| Formula | Space group | Theory | Total-energy difference E − E_R3c [meV/atom] |
|---|---|---|---|
| AgNO3 | R-3c | DFT-PBEsol | -0.060 |